* fluorinated wurtzite ZnO(10-10), with 11.9 F per nm², surface O atom (bonded to 2 Zn, and to Al of the adsorbate; 1.5 Å below the adsorbate-free surface's top heavy atom) beside reacted AlMe2Cl (split into C2H6Al (on F, O and Zn) and Cl (on Zn)), coverage 0.75 per nm²: r2SCAN+rVV10 (remark: the surface is metastable, as it has a lower form; other products may be lower) length of the shortest oxygen–zinc bond 1.88 Å, longest O–Zn bond length 1.95 Å, surface–adsorbate O–Al bond length 1.81 Å